Computed values

1. Ru(0001), with a quarter layer of O in hcp hollows (2×2), recoil ejection of Ru from the surface, single MD trajectory, 8.108 eV outward normal recoil of Ru (9 Ru-Ru surface bonds, depth 1.23 Å below the top atom), cell area 1.01 nm², 0 K: r2SCAN molecular dynamics height of the Ru atom above its initial position at 142.87 fs 3.52 Å, height of the Ru atom above its initial position at 181.87 fs 4.01 Å